RPBE predicts that the (100) surface of Ti4ON3 in Pm-3m has an energy of hydrogen adsorption with the revised Perdew–Burke–Ernzerhof (RPBE) functional of 0.08 eV.
r²SCAN predicts that Co8Ga in No. 139 has an atomic volume of 11.1 Å^3/atom.
In the lab, HgTe (F-43m) shows a bulk modulus of 42.3 GPa (zincblende). DFT-LDA gives coloradoite (HgTe) a B0 of 47 GPa.
GGA-PBEsol gives a MnAg3In2(10-1) slab in No. 6 a surface energy per unit area of 0.95 J m⁻².
HSE gives Zn3Ga10Ge3P16 in No. 218 a calculated smallest direct gap of 2.24 eV and a calculated band gap with SOC of 2.12 eV.
r²SCAN predicts that KHf8C2N8 in P2/m has a density of 10.00 g/cm3, an E_compound − E_competing phases of 42 meV/atom, an E_coh of 7.20 eV/atom and an electronic density of states at the Fermi level N(EF) of 0.08 per eV per atom.
HSE gives Ni4GeO6 in No. 51 a ΔHf of -1.54 eV/atom.
r²SCAN gives a Ba3SrSn2RuO10(113) slab in No. 36 (remark: may be polar) a surface energy per unit area of 0.77 J m⁻².